Crystal & Symmetry & Theory & Remark & Energy of mixing from YN and YP in the Fm-3m structure [meV/atom] \\
\hline
Y$_{4}$PN$_{3}$ & Pm$\bar{3}$m, No. 221 & GGA-PBE & doubtful: the cell and its end members may not have kept one structure & 283.9 \\